- HfSiSn2O8 (Immm, No. 71): AM05 (remark: doubtful: it includes the strain energy of another functional's geometry) enthalpy of mixing ΔH_mix from the Cmmm end members HfSnO4 and SiSnO4 34.89 meV atom⁻¹